DFT results

Within DFT-PBEsol, VNi3 (P63/mmc) (on the lattice of VCu3) is found to have a net moment of 0.0 μB/atom. Within r2SCAN+SOC, CrPtGa (P3m1) is found to have a net moment of 1.3 μB/atom. Within optPBE-vdW, Fe7Co2 (P-3m1) (+0.5% biaxial strain in the (0001) plane) is found to have a net moment of 2.3 μB/atom. ErNiSb (F-43m) (same cell size and shape as ErNiBi) was studied in HSEsol, where its net moment equals 1.0 μB/atom. Within DFT (r2SCAN), Fe<sub>7</sub>Pd (I4/mmm) (same cell size and shape as Fe<sub>7</sub>Ni) is found to have a net moment of 2.4 μB/atom. CoAu<sub>4</sub>Mg<sub>3</sub> (I4/mmm) was studied in LDA (VWN), where its net moment equals 0.2 μB/atom. Within HSEsol, MoVS<sub>2</sub>Se<sub>2</sub> (P-6m2) is found to have a net moment of 0.2 μB/atom. dicobalt germanide (Pnma) (-0.8% [010] uniaxial strain) was studied in DFT-PBEsol, where its net moment equals 0.3 μB/atom. GaCoF<sub>6</sub> (R-3) was studied in rMS-RPBEl, where its net moment equals 0.5 μB/atom. Cd<sub>4</sub>Mn<sub>6</sub>TeS<sub>3</sub>Se<sub>6</sub> (Pm) (AFM, alternating (010) planes) was studied in HLE17, where its net moment equals 0.0 μB/atom. Within DFT (r2SCAN), MnIrO4 (P2/m) (-2% biaxial strain in the (100) plane) (remark: doubtful) is found to have a net moment of 0.3 μB/atom. Within v2-sregTM, Ta<sub>4</sub>Fe<sub>3</sub> (P6/mmm) is found to have a net moment of 0.6 μB/atom.